Compound	Space group	Theory	Theoretical energy gap [eV]
Ce₂O(PO₄)₂	Cmce	HSE06	3.5
Cs₄La₃CeS₈	R-3m	HSE06	2.9